Calculated properties

[HSE06-D3(BJ)//r²SCAN+rVV10] (101)-oriented SiO2 in the alpha-cristobalite phase with 4.9 surface F atoms per nm², etch step (*O)3SiF + HF(g) + H2O(g) → (*O)2SiF2 + *OH + H2O(g) (HF breaking the Si-O back bond, with H2O as the proton's relay), 1.63 nm² cell: theoretical electronic gap of the starting thin slab model, counting surface states = 8.23 eV, pre-reaction highest occupied energy level of the slab with respect to vacuum = -10.3 eV, vacuum-aligned LUMO level of the starting slab = -2.07 eV, theoretical E_g (thin slab with surface states, after the step, any gaseous product desorbed) = 8.18 eV, top of the slab's occupied states relative to vacuum at the end of the step, with any evolved gas removed = -10.1 eV, E_LUMO of the reacted slab (E_vac = 0, any gas product removed) = -1.91 eV
[PBE0-D3(BJ)/SMD//B3LYP-D4] aqueous-phase B–O cleavage of the borosilicate glass model B(OH)F–OSi(OH)3 by the HF/H3O⁺ combination, 3 further explicit waters, etchant at 1 mol/L, its parts already together, an alternative to the lowest path found, associative path (remark: this method missed its lab check; rough, as a constrained structure stands in for a saddle): free energy of activation ΔG_act (25 °C, max. rise from reactants or any prior minimum) = 48.0 kJ/mol
[r²SCAN with HSE06 band edges] tetragonal perovskite barium titanate, Zn_Ti, in the growth that favours it most, with chemical potentials relative to the elements of -2.18 eV for Zn and -8.88 eV for Ti (remark: the perfect host is probably unstable at 0 K; not checked against measurements): formation energy at the VBM for charge state 0 = 2.88 eV, formation energy at the VBM for charge state -2 = 3.28 eV, formation energy (E_F = E_g/2) = -0.02 eV
[ωB97M-V/C-PCM//B3LYP-D4] aqueous cleavage of the Si-O bond of Si(CH(CH3)2)(OH)2-OSiH3 (a cluster model of a low-k film or a silane's monolayer) by acid hydrolysis with H3O⁺, 3 further explicit waters, etchant at 1 mol/L, associative path (remark: this method missed its lab check; the change with temperature is unreliable; probably too high, as the hydronium must stay beside the bond): log₁₀(k_TST/s⁻¹) per bond (80 °C, [etchant] = 1 M) = -3.3, log₁₀(k_TST/s⁻¹) per bond (160 °C, [etchant] = 1 M) = -2.3
[r²SCAN+rVV10 on rescaled rev-vdW-DF2 geometries] Cu in place of one Al atom 2.1 Å below the Al/Ru-terminated RuAl(110) surface (remark: the same calculation in rev-vdW-DF2 missed its lab check on pure metals; the slab may have a lower magnetic state): energy to replace one aluminum atom with copper using the elemental solids as reservoirs = 2.39 eV, ΔE_seg (this site minus the equivalent site at 4.2 Å depth) = 0.04 eV
[PBEsol] Pca2₁ Hf0.25Zr0.75O2 with an uncompensated oxygen-vacancy concentration of 3.12% of the O sublattice, stress-free, one quasi-random Zr24Hf8O62 cell (remark: not checked against measurements): ⟨ε^S⟩, static relative permittivity = 25.3, ε_∞ (mean) = 5.97, κ along the long axis a (static, fixed strain) = 22.4, static dielectric constant along b at fixed strain = 27.5, clamped static relative permittivity along the polar axis c = 25.8
[r²SCAN+rVV10//rev-vdW-DF2] surface reaction Ti(CH3)Cl3* + AlI2* → Ti(CH3)Cl2* + AlClI2* on the Al-terminated γ-TiAl(110) surface (remark: this method puts whole depositions too far uphill; the energy of spin polarization is rev-vdW-DF2's; the slab's lower magnetic state isn't used): reaction energy relative to isolated adsorbed species, without coadsorbate interactions = 0.45 eV
[ωB97M-V//ωB97X-D3(BJ)] H⁺ elimination from TaHCl4⁺ in vacuum to yield TaCl4 (remark: not checked against measurements): energy change on dissociation at 0 K = 6.16 eV